r2SCAN+rVV10 gives ScTi(10-12) surface (P-6m2) an E_surf of 1.67 J m⁻².
DFT (r2SCAN) gives the (021) surface of ScGa7N8 (Cm) an E_surf of 1.72 J m⁻².
DFT (r2SCAN) gives PrEu2(103) surface (I4/mmm) an E_surf of 0.61 J m⁻².
DFT (r2SCAN) gives Zr5NiSb3(21-30) surface (P63/mcm) (no spin) an E_surf of 1.35 J m⁻².
r2SCAN+rVV10 gives Sb5Se8(111) surface (F-43m) an E_surf of 0.24 J m⁻².
r2SCAN+U gives Fe9Ga7O24(001) surface (P1) (remark: may be polar) an E_surf of 1.46 J m⁻².
DFT (r2SCAN) gives LiNiSbO4(110) surface (Imma) an E_surf of 1.10 J m⁻².
DFT (r2SCAN) predicts that a (11-2)-oriented surface of durangite (NaAl(AsO4)F) has an E_surf of 0.98 J m⁻².